## Sc3LuC3 (Cc, #9)
r²SCAN+SOC results
remark: doubtful: it includes the strain energy of another functional's geometry
energy of mixing from Sc4C3 and Lu4C3 in the I-43d structure: 8.380 meV/atom